Computed values

[r²SCAN+U] F3KOV in Pnma, #62: electron density of states mass = 25 m_e, effective density of conduction states at 300 K = 3.1e+21 per cm³, distance to the next conduction band of its spin = 0.00 eV, hole density of states mass = 34 m_e, effective density of valence states at 300 K = 5e+21 per cm³, distance to the next valence band of its spin = 0.00 eV